DFT results

3R-copper indium oxide by r²SCAN → calculated VBM–CBM gap 0.7 eV